First-principles data

DFT-PBEsol run on a 4-atom Re cluster on monolayer WS2, lowest form found, unreacted with the surface (remark: the same calculation in r2SCAN+rVV10 missed its lab check; rests on an intact structure that is metastable against reacting with the surface) finished: formation energy per atom with respect to bulk metal = 3.70 eV, binding energy per atom relative to free atoms (positive = bound) = 5.09 eV, energy required to break up into separate 2- and 2-atom clusters on the surface = 5.88 eV